Calculated properties

compound & space group & method & DOS at the Fermi level [per eV per atom] \\
\hline
orthorhombic HoFe6Sn6 & Immm & r²SCAN & 0.38 \\
ThHg$_3$ & P6$_3$/mmc & r²SCAN & 0.52 \\
ScZrC & C2/m & r²SCAN & 0.64 \\
LaY2HfN4 & P2/m & r²SCAN & 0.16 \\
Nb3Ir4Zn & P4/mmm & r²SCAN & 0.76 \\
Sc$_7$Zr$_5$ & Cm & r²SCAN & 1.16 \\
CoRhPt$_2$ & P4mm & r²SCAN & 0.84 \\
ScAuGa & P$\bar{6}$m2 & r²SCAN & 0.30 \\
La$_2$IrPd$_3$Al$_4$ & P$\bar{4}$m2 & r²SCAN & 0.71 \\
TbCd$_3$ & Cmcm & r²SCAN & 0.45 \\
Mn$_2$IrSi & F$\bar{4}$3m & r²SCAN & 0.62 \\
BaSr$_2$Ga$_2$Al$_3$ & P6$_3$/mmc & r²SCAN & 0.35 \\
Sr$_2$Rh$_3$IrGa$_4$ & P$\bar{4}$m2 & r²SCAN & 0.38 \\
Y$_2$Rh$_2$In$_3$ & C2/m & r²SCAN & 0.47 \\
NiCu3 & P63/mmc & r²SCAN & 0.47 \\
CuV3O8 & Cm & r²SCAN & 0.36 \\
Y$_2$Zn$_3$Ge & Fmmm & r²SCAN & 0.59 \\
Ca$_2$Ni$_3$RuGe$_4$ & P$\bar{4}$m2 & r²SCAN & 0.40 \\
La$_3$ZrIn$_{12}$ & P4/mmm & r²SCAN & 0.44 \\
Ba2Pt4AuAs3 & P-4m2 & r²SCAN & 0.43 \\
Sc$_8$PTe$_3$S$_3$ & R$\bar{3}$m & r²SCAN & 0.37 \\
MnAsSe & P2$_1$/c & r²SCAN & 0.23 \\
BaCaPt$_8$B$_2$ & P6/mmm & r²SCAN & 0.43 \\
Ca2Zn6Sn3 & P-62m & r²SCAN & 0.21 \\